Calculations on HgGeS (11-20) (space group P3m1, trigonal) (d_slab = 7.1 Å) with HSE yield an E_vac − E_CBM of 4.03 eV. Calculations on RbAlO2 (110) (space group I-42d, tetragonal) (d_slab = 7.9 Å) with WC yield an E_vac − E_CBM of 1.45 eV. With GGA-PBEsol, we obtain for Ga2AsSb (100) (space group Pmn21, orthorhombic) (d_slab = 10.4 Å) an E_vac − E_CBM of 4.14 eV. With r2SCAN+rVV10, we obtain for a sheet of IrSF (remark: doubtful) an E_vac − E_CBM of 3.80 eV. With r2SCAN+D3(BJ), we obtain for a sheet of W2S3Te (space group Cm) (2 layers) (remark: doubtful) an E_vac − E_CBM of 5.28 eV. With HSEsol, we obtain for AlSiP3 (100) (space group Pnma, orthorhombic) (d_slab = 11.7 Å) (remark: doubtful: the cells may differ in a second way, such as a distortion that only some of them made, so their differences needn't come from the stated change) an E_vac − E_CBM of 4.94 eV. With GAM, we obtain for SnGe4Si (010) (space group Cm, monoclinic) (film thickness: 6.1 Å, termination: H) an E_vac − E_CBM of 3.15 eV. Calculations on MgCd2Te3 (110) (space group Cmc21, orthorhombic) (d_slab = 9.0 Å) with HSE yield an E_vac − E_CBM of 3.35 eV.